Calculated properties

Within r2SCAN meta-GGA, tetragonal MnPt5Sn (space group No. 123) is found to have an EFG V_zz (Mn) of -0.50 ×10²¹ V/m², a η_Q(Mn) of 0.00, a magnitude of e²qQ/h at the Mn site of 4.00 MHz, a maximum manganese nuclear quadrupole resonance (NQR) frequency of 1.20 MHz, an EFG V_zz (Sn) of -8.17 ×10²¹ V/m² and a η_Q(Sn) of 0.00.

monoclinic Ag2MgPdF6 (space group No. 12) was studied in r2SCAN meta-GGA, where its electron density-of-states effective mass equals 18 m0, its N_C (300 K) equals 1.9e+21 cm⁻³, its CB1–CB2 separation equals 1.48 eV, its effective mass of holes equals 6.1 m0, its hole density-of-states effective mass equals 8.3 m0 and its N_V (300 K) equals 5.9e+20 cm⁻³.

Ni6RhPd (space group P4/mmm) was studied in r2SCAN meta-GGA, where its formation energy per atom equals 0.02 eV/atom.

antiperovskite Co3GaN was studied in r2SCAN meta-GGA, where its density of states at the Fermi level equals 0.34 per eV per atom.

Within r2SCAN+U, cubic perovskite SrFeO3 (space group No. 221) is found to have a 3d orbital population per Fe atom (occupied states) of 5.6, a centre of gravity of the occupied Fe 3d states with respect to the Fermi energy of -6.08 eV, a 2p orbital population per O atom (occupied states) of 5.1 and a centre of gravity of the occupied O 2p states with respect to the Fermi energy of -2.62 eV.

Within r2SCAN meta-GGA, rhombohedral Sr3SbO6 (space group No. 148) is found to have a logarithmic volume derivative of the magnetic moment of 0.16 and a hydrostatic bulk modulus of 95.0 GPa.

orthorhombic Sc6Si5 (space group No. 72) was studied in r2SCAN meta-GGA, where its average volume per atom equals 18.9 Å3/atom.

Within r2SCAN+rVV10, monoclinic K2NbBr4F2 (space group No. 12) is found to have a 2p orbital population per F atom (occupied states) of 5.5 and a barycentre of the filled part of the F 2p band referenced to the valence band edge E_v of -5.84 eV.

Within r2SCAN meta-GGA, Rh2TaSi (space group Cmcm) is found to have a nearest-neighbour bond length d(Rh–Si) of 2.39 Å and a nearest-neighbour bond length d(Ta–Si) of 2.67 Å.

monoclinic C21H16N2O (space group No. 9) was studied in r2SCAN+rVV10, where its formation energy per atom equals -0.07 eV/atom.

Mg4NiGa3 (space group Pmm2) was studied in r2SCAN meta-GGA, where its bulk elastic modulus equals 61 GPa.

Within r2SCAN meta-GGA, hexagonal Zr2Ti2GaC3 (space group No. 194) is found to have a resistivity–mean free path product along the worst axis of 79.1 ×10⁻¹⁶ Ω m².